initially bare TiN(100), then modified (N replaced by O: 11.2 per nm²), recoil ejection of Ti from the surface, kick along the outward normal to the Ti atom, which has 5 Ti-O bonds to the surface and lies 0.88 Å below the highest atom, 0.71 nm² cell at 0 K, one trajectory after a recoil of 5.955 eV
functional: r2SCAN molecular dynamics
force on titanium directed back towards the surface at 117.3 fs: 0.69 eV/Å
force on titanium directed back towards the surface at 153.79 fs: 0.30 eV/Å
force on titanium directed back towards the surface at 198.7 fs: 0.26 eV/Å